the second transition state in the aqueous cleavage of the Ge-Ge bond of Ge(OH)2F-GeH3 (a cluster model of germanium) by F⁻, 3 further explicit waters, etchant at 1 mol/L, associative path; at this point: Ge-F forms by ωB97M-V/SMD//B3LYP-D4 → bond order (Wiberg) of the Ge–Ge linkage to the departing fragment 0.89, intrinsic atomic orbital partial charge on the central germanium atom 1.38 e, net atomic charge of the leaving Ge from IAO population analysis 0.20 e, WBI of the forming Ge–F bond 0.17
amorphous In-Ga-Zn-O (In:Ga:Zn = 2:1:3), O atom (neighbours In at 2.08 Å (which has 5 O), In at 2.09 Å (4 O), In at 2.18 Å (6 O); 2.61 Å from the defect) at an O vacancy (charge 0; the missing O was bonded to 3 In and 1 Zn; nearest metals In at 1.7 Å, Zn at 1.9 Å, In at 2.5 Å, In at 2.6 Å and In at 3.2 Å) by r2SCAN (remark: such values missed their lab check; a learned potential made the glass; includes a lasting rearrangement of the glass) → electric quadrupole coupling constant C_Q of the O-17 nucleus 3.67 MHz, EFG asymmetry parameter η 0.60
the reaction AlH3(N(CH3)3)* → AlH3* + N(CH3)3* on Al-terminated θ-CuAl2(001) precovered with 6.2 I per nm², 1.46 nm² cell by rev-vdW-DF2 (remark: this method missed its lab check on clean surfaces' barriers; the surface itself rearranges; any barrier to entering the layer is left out; no saddle, and the path may rise further) → maximum energy along the proposed reaction path, relative to the gas-phase reactant -0.06 eV
bare amorphous Al2O3, C atom (bonded to O and 2 C) of intact adsorbed acetylacetone (enol), coverage 0.90 per nm² by r²SCAN ΔSCF on r²SCAN+rVV10 geometries (remark: not checked against measurements; one small patch, and a learned potential made the glass; at best metastable, as a reacted form is lower) → C 1s XPS chemical shift with respect to the C atom of gaseous acetylacetone that is bonded to O and 2 C and lies 1.31, 1.38 and 1.49 Å from its non-hydrogen neighbours -0.62 eV, initial-state part of the C 1s shift (relative to C bonded to O and 2 C in gaseous Hacac, 1.31, 1.38 and 1.49 Å from its heavy neighbours) 0.15 eV, final-state (screening) part of the C 1s shift (relative to C bonded to O and 2 C in gaseous Hacac, 1.31, 1.38 and 1.49 Å from its heavy neighbours) -0.77 eV
vitreous LaAlO3, reaction La-O + CH3OH → La-OCH3 + H-O of one molecule with one La-O bond, single typical site, bond length 2.68 Å, first shell of target La: 6 O, of leaving O: 1 Al and 3 La, angles to the bond at O: 92°, 100°, 141° by r²SCAN+rVV10 (remark: not checked against measurements; a learned potential made the glass; other bonds change too; the search is unsure in glasses with a metal) → reactant complex energy with respect to the isolated molecule and the empty glass 1.79 eV
wurtzite GaN (space group P63mc), B on Ga's site next to O on N's site, charge +1, Cs symmetry, local vibrational mode: the highest of 10 by PBEsol at r²SCAN's lattice → harm. freq. 933 cm^-1
monoclinic zirconia (space group P21/c, #14), Sr–C defect pair (SrZr–CO), charge +1, spin 1/2, on the O site with 3 Zr at a mean 2.09 Å, about C1 symmetry, nucleus: O with 4 Zr at 2.09 to 2.35 Å, 2.58 Å from the atom with the most spin by HSE06 (remark: this charge is never the stable one) → ¹⁷O A-tensor eigenvalue of smallest magnitude -0.65 MHz, intermediate-magnitude principal value of the ¹⁷O hyperfine tensor -0.77 MHz, oxygen-17 hyperfine interaction tensor eigenvalue farthest from zero -7.87 MHz, core-polarisation term of the isotropic ¹⁷O HFCC 1.50 MHz
the reaction NH2* → NH* + H* on Al-terminated Ni2Al3(10-11) by harmonic transition-state theory on rev-vdW-DF2 (remark: this method missed its lab check on barriers) → log₁₀ of the forward rate constant kf (s⁻¹) at 200 °C -1.4, log₁₀ of the forward rate constant kf (s⁻¹) at 300 °C 1.2, log₁₀ of the forward rate constant kf (s⁻¹) at 400 °C 3.0, log10 of the reverse rate constant in s⁻¹ at 300 °C, per site at unit coverages -0.7